HSE06 predicts that Te$_\text{Se}^{0}$ (next to 6 Pb) in rhombohedral SnPb$_{3}$Se$_{2}$Te$_{2}$ in R3m, No. 160 (32-atom supercell, referenced to the pure elements) (remark: doubtful: it includes the strain energy of another functional's geometry) has a formation energy of 0.34 eV. r²SCAN gives Ir$_\text{Si}^{0}$ (site 2 of 2) in tetragonal Ir$_{2}$CaSrSi$_{2}$ in P4mm, No. 99 (24-atom supercell, referenced to the pure elements) a formation energy of 2.57 eV.